| Compound | Symmetry | Case | Theory | Remark | Result |
|---|---|---|---|---|---|
| La3RhAl3Sn2 | P-62m | (10-10) surface, 12.9 Å film | r²SCAN | - | density of states N(E) averaged over approximately E_F ± 0.2 eV 0.543 states/eV per atom |
| 3C-silver(311) surface | - | 4.9 Å film | DFT-LDA | - | density of states N(E) averaged over approximately E_F ± 0.2 eV 0.308 states/eV per atom |
| Al₂GaCuIr₂Ti₃(010) surface | Amm2 | 12.4 Å film | r²SCAN | - | density of states N(E) averaged over approximately E_F ± 0.2 eV 0.638 states/eV per atom |
| C14 Laves phase V₂Ta(10-10) surface | - | 8.7 Å film | GGA-PBEsol | - | density of states N(E) averaged over approximately E_F ± 0.2 eV 1.188 states/eV per atom |
| NiIr(001) surface | I4₁/amd | 11.2 Å film | r²SCAN | - | density of states N(E) averaged over approximately E_F ± 0.2 eV 1.393 states/eV per atom |
| Ba2Au2Sn | Immm | (010) surface, 12.8 Å film | BEEF-vdW | - | density of states N(E) averaged over approximately E_F ± 0.2 eV 0.391 states/eV per atom |
| Fe₇Zr₆(10-11) surface | R-3m | 12.7 Å film | GGA-PBEsol | - | density of states N(E) averaged over approximately E_F ± 0.2 eV 1.187 states/eV per atom; spin polarization around the Fermi energy -12.16 %; max. atomic spin moment m_s 2.109 Bohr magnetons |
| SnAg(100) surface | I4/m | 5.3 Å film | r²SCAN | doubtful | density of states N(E) averaged over approximately E_F ± 0.2 eV 0.446 states/eV per atom |
| Al₂Cu₂Ca | P4/nmm | - | MS-PBEl | doubtful | density of states N(E) averaged over approximately E_F ± 0.2 eV 0.427 states/eV per atom |
| Co₂Fe₃(110) surface | P4/mmm | 7.9 Å film | GAM | - | density of states N(E) averaged over approximately E_F ± 0.2 eV 0.713 states/eV per atom; spin polarization around the Fermi energy -58.60 %; max. atomic spin moment m_s 3.004 Bohr magnetons |
| ordered Ge₂.₅Si₁.₅C | Imm2 | - | DFT-LDA | - | density of states N(E) averaged over approximately E_F ± 0.2 eV 0.105 states/eV per atom |
| AuRu₂Y₃ | P4/mmm | - | HSE | - | density of states N(E) averaged over approximately E_F ± 0.2 eV 0.420 states/eV per atom |
| thorium monoselenide | - | (110)-oriented film, about 10 Å thick | r²SCAN | - | density of states N(E) averaged over approximately E_F ± 0.2 eV 1.128 states/eV per atom |
| Rh₂B(001) surface | Pnnm | 4.7 Å film | rev-vdW-DF2 | - | density of states N(E) averaged over approximately E_F ± 0.2 eV 1.524 states/eV per atom |
| ReMoS₃Se | Cm | - | rVV10 | - | density of states N(E) averaged over approximately E_F ± 0.2 eV 0.507 states/eV per atom |
| W₅Ta₄(101) surface | I4/mmm | 6.1 Å film | GGA-PBEsol | - | density of states N(E) averaged over approximately E_F ± 0.2 eV 0.917 states/eV per atom |